Calculated properties

Crystal	Space group	Case	Functional	Remark	Result
Mo	Im-3m	Mg_Mo-N_i pair, 108-site supercell, 2.25 Å apart, sharing 4 host neighbours, N beside 5 Mo	RPBE on rescaled r2SCAN geometries	not checked against measurements; the interaction reaches far, so further shells and periodic images may matter	binding energy of the complex (positive if association is favoured) 0.428 eV
NiSi	Pnma	H_i-O_Ni defect pair (O off-center), MnP type structure, 96-site supercell, 4.38 Å apart, sharing no host neighbours, H beside 3 Ni and 2 Si, O beside 3 Si	RPBE on rescaled r2SCAN geometries	not checked against measurements; may include binding to the vacancy beside O	binding energy of the complex (positive if association is favoured) 0.022 eV
one O atom on free-standing graphene with a six-atom hole (one ring) whose 6 rim atoms each carry one F	-	-	HSE06-D3(BJ) on r2SCAN+rVV10 geometries	barely checked against measurements	binding energy E<sub>b</sub> at the lowest-energy site (with respect to the isolated atom, positive for binding) 2.53 eV; energy relative to ½ O<sub>2</sub>, at its deepest site 0.15 eV; energy relative to an adatom on the pristine sheet, at its deepest site -0.93 eV
one N atom on free-standing graphene with a divacancy rebuilt as three pentagons and three heptagons	-	-	HSE06-D3(BJ) on r2SCAN+rVV10 geometries	barely checked against measurements	binding energy E<sub>b</sub> at the lowest-energy site (with respect to the isolated atom, positive for binding) 3.96 eV; energy relative to ½ N<sub>2</sub>, at its deepest site 0.91 eV; energy relative to an adatom on the pristine sheet, at its deepest site -3.55 eV
Ru	P6<sub>3</sub>/mmc	Ti_Ru-B_i pair, 96-site supercell, 3.31 Å apart, sharing 3 host neighbours, B beside 6 Ru	DFT (r2SCAN)	not checked against measurements	binding energy of the complex (positive if association is favoured) 0.135 eV
single Zr atom on Se-deficient freestanding monolayer GaSe, one Se atom removed from the top surface	-	-	RPBE on r2SCAN+rVV10 geometries	the same calculation in r2SCAN+rVV10 missed its lab check; a lower state that displaces an atom of the sheet isn't counted	E<sub>b</sub> at the lowest-energy site, relative to the free atom (positive = bound) 4.99 eV; energy at the most stable site relative to an adatom on the pristine sheet -0.24 eV
Cu	Fm-3m	substitutional Mn-Ru pair (both on Cu sites), 108-site supercell, 2.50 Å apart, on lattice sites 2.53 Å apart, sharing 4 host neighbours	RPBE on rescaled r2SCAN geometries	the same calculation in r2SCAN missed its lab check on indium's pairs in Cu and Ag	binding energy of the complex (positive if association is favoured) 0.246 eV
Al	Fm-3m	Cu_Al–F_Al pair (with F off-center), 108-site supercell, 2.40 Å apart, on lattice sites 2.82 Å apart, sharing no host neighbours, F beside 2 Al	RPBE on rescaled r2SCAN geometries	the same calculation in r2SCAN missed its lab check on indium's pairs in Cu and Ag; may include binding to the vacancy beside F; may not be converged with the k-mesh	binding energy of the complex (positive if association is favoured) 0.080 eV
one Se atom on free-standing monolayer h-BN with a six-atom hole (one ring)	-	-	HSE06-D3(BJ) on r2SCAN+rVV10 geometries	barely checked against measurements	binding energy E<sub>b</sub> at the lowest-energy site (with respect to the isolated atom, positive for binding) 5.58 eV; energy relative to an adatom on the pristine sheet, at its deepest site -5.10 eV
one Cr atom on free-standing monolayer 1H-MoS2 with one S vacancy in the upper face, at 4% biaxial tension	-	-	HSE06+rVV10 on r2SCAN+rVV10 geometries	the same calculation in r2SCAN+rVV10 missed its lab check	E<sub>b</sub> at the lowest-energy site, relative to the free atom (positive = bound) 3.35 eV; energy at the most stable site relative to an adatom on the pristine sheet -1.47 eV
one Nb adatom on free-standing monolayer 1H-MoS<sub>2</sub> with a pore made by emptying the three S columns around one ring	-	-	RPBE on r2SCAN+rVV10 geometries	the same calculation in r2SCAN+rVV10 missed its lab check	E<sub>b</sub> at the lowest-energy site, relative to the free atom (positive = bound) 6.53 eV; saddle-point energy for permeation relative to the free atom -4.01 eV; energy at the most stable site relative to an adatom on the pristine sheet -4.38 eV; transition-state energy for passing through the sheet, relative to an adatom on the pristine sheet -1.85 eV
one Zn atom on substrate-free monolayer 1H-WSe<sub>2</sub> with an isolated O_Se point defect in the top Se sublayer	-	-	r2SCAN+rVV10	this method missed its lab check	E<sub>b</sub> at the lowest-energy site, relative to the free atom (positive = bound) 0.39 eV; saddle-point energy for permeation relative to the free atom 3.70 eV; ΔE at the most stable site vs. bulk Zn 1.30 eV; formation energy of the pass-through transition state, referenced to bulk Zn 5.39 eV; energy at the most stable site relative to an adatom on the pristine sheet -0.20 eV; transition-state energy for passing through the sheet, relative to an adatom on the pristine sheet 3.88 eV